First-principles data

Q: What does DD-r²SCANH give for ScAlCO [No. 186]?
A: The excess of the smallest direct bandgap over the fundamental bandgap at the DD-r2SCANH level is 1.26 eV.

Task: estimate the DD-r²SCANH with spin-orbit coupling result for MgHfO3 [R-3].
Answer: excess of the smallest direct bandgap over the fundamental bandgap at the DD-r2SCANH level 0.04 eV